DFT results

r2SCAN on r2SCAN+rVV10 geometries predicts that a surface Si atom (bonded to H and 2 Si, and to Co of the adsorbate; 0.3 Å above the adsorbate-free surface's top heavy atom) beside the adsorbed product of the step Si-H* + CoCp2 → Si-Co(C5H5)* + CpH on 2×1-reconstructed Si(100) slab with both atoms of every dimer singly H-terminated (coverage 0.85 per nm²) (remark: the product may have lower forms) has a ground-state QTAIM charge of Si of 0.78 e and a net Bader charge of the core-ionized silicon atom, core-hole charge included of -0.44 e.
r2SCAN on r2SCAN+rVV10 geometries predicts that a surface Si atom (bonded to 4 O; 2.3 Å below the surface's top heavy atom; one of 4 alike) of SiO2(101) (α-cristobalite, single SiOH: 4.9 nm⁻²) has a ground-state QTAIM charge of Si of 3.24 e and a net Bader charge of the core-ionized silicon atom, core-hole charge included of 3.52 e.
r2SCAN on r2SCAN+rVV10 geometries predicts that a Si atom (bonded to 4 Cl, and to N of the surface) of intact adsorbed SiCl4 on amorphous Si3N4 bearing 4.3 NH2 groups and 4.3 NH groups per square nanometer (coverage 0.86 per nm²) (remark: one small patch, and a learned potential made the glass; the surface is metastable, as it has a lower form; a bond of the surface opens) has a ground-state QTAIM charge of Si of 2.90 e, a net Bader charge of the core-ionized silicon atom, core-hole charge included of 2.33 e and a Bader electron gain ΔN of the adsorbate in response to core ionization (overestimates the transferred charge) of 0.34.
r2SCAN on r2SCAN+rVV10 geometries predicts that a Si atom (in BrSi; bonded to Br, and to 3 Rh of the surface) of reacted SiBr4 (split into BrSi (on Rh) and 3 × Br (on Rh)) on uncovered (111) face of rhodium (coverage 1.01 per nm²) (remark: other products may be lower) has a ground-state QTAIM charge of Si of 1.58 e, a net Bader charge of the core-ionized silicon atom, core-hole charge included of 0.46 e and a Bader electron gain ΔN of the adsorbate in response to core ionization (overestimates the transferred charge) of 1.79.